* Zr4Se3S [I4mm]: DFT (r2SCAN) mean atomic volume 20.2 Å^3/atom